Calculated properties

PET-OMat-S (machine-learned potential) gives a neutral Ag vacancy (next to 8 Ag and 4 Au) in Au2Ag7InSn2 [Amm2] (36-atom cell, from the pure elements) a formation energy E_f of 0.81 eV.
PBEsol predicts that a neutral missing Ag atom (v_Ag) (14-fold site) in CaMg2LaAg4 [R-3m] (32-atom cell, from the pure elements) has a formation energy E_f of 0.61 eV.